A-type lanthanum oxide, oxygen self-interstitial next to the oxygen self-interstitial, charge -1, spin 1/2, about C1 symmetry, nucleus: La with 7 O at 2.34 to 2.75 Å, 4.83 Å from the atom with the most spin
functional: PBEsol on HSE06 geometries
remark: this charge is never the stable one
atomic spin population (Voronoi partitioning): 0.009 electrons

monoclinic hafnium oxide, nitrogen substitutional on oxygen next to a strontium substitutional on hafnium, charge +2, spin 1/2, on the O site with 3 Hf at a mean 2.08 Å, about C1 symmetry, nucleus: Hf with 7 O at 2.02 to 2.24 Å and 1 N at 2.56 Å, 2.56 Å from the atom with the most spin
functional: DD-PBE0 on HSE06 geometries
atomic spin population (Voronoi partitioning): 0.002 electrons

ordered Hf0.5Zr0.5O2 in #7, lanthanum substitutional on hafnium next to a tantalum substitutional on hafnium, polar orthorhombic phase, Hf and Zr in alternate (001) planes, charge +1, spin 1/2, about C1 symmetry, nucleus: La with 8 O at 2.29 to 2.96 Å, part of the defect, 2.32 Å from the atom with the most spin
functional: DD-PBE0 on HSE06 geometries
remark: a lower, rearranged state exists
atomic spin population (Voronoi partitioning): 0.031 electrons

4H-silicon carbide, antisite silicon on the carbon sublattice next to oxygen at an interstitial site, 4H polytype, charge -1, spin 1/2, on the hexagonal site of C, about Cs symmetry, nucleus: Si with 1 O at 1.82 Å, 3 C at 1.89 to 1.90 Å and 1 Si at 2.24 Å, 2.24 Å from the atom with the most spin
functional: DFT-HSE06
remark: this charge is never the stable one
atomic spin population (Voronoi partitioning): 0.163 electrons
PAW-sphere s spin population of the atom: 0.009 electrons
p-orbital spin population in the atom's PAW sphere: 0.063 electrons
d-projected spin magnetization within the atom's PAW sphere: 0.015 electrons

tetragonal HfSiO4 (hafnium silicate) in #141, phosphorus substitutional on silicon next to a phosphorus substitutional on silicon, charge -1, spin 1/2, about C1 symmetry, nucleus: P with 3 O at 1.55 to 1.58 Å and 1 P at 2.23 Å, part of the defect, 2.23 Å from the atom with the most spin
functional: DD-PBE0 on HSE06 geometries
remark: this charge is never the stable one
atomic spin population (Voronoi partitioning): 0.069 electrons

diamond cubic silicon, gold at a substitutional site next to chromium at an interstitial site, charge +1, spin 1, about C3v symmetry, nucleus: Si with 4 Si at 2.36 Å, 6.1 Å from the atom with the most spin, mean of 6 alike
functional: DFT-HSE06
remark: may be spin-contaminated
atomic spin population (Voronoi partitioning): -0.026 electrons
PAW-sphere s spin population of the atom: -0.002 electrons
p-orbital spin population in the atom's PAW sphere: -0.011 electrons
d-projected spin magnetization within the atom's PAW sphere: -0.001 electrons

germanium-I, arsenic–vacancy pair (E center), at the measured lattice, charge 0, spin 1/2, about Cs symmetry, nucleus: Ge with 4 Ge at 2.44 to 2.47 Å, 4.19 Å from the atom with the most spin, mean of 2 alike
functional: DFT-HSE06
remark: probably depends on the cell's size; sensitive to the k-mesh
atomic spin population (Voronoi partitioning): 0.038 electrons
PAW-sphere s spin population of the atom: 0.002 electrons
p-orbital spin population in the atom's PAW sphere: 0.022 electrons
d-projected spin magnetization within the atom's PAW sphere: 0.001 electrons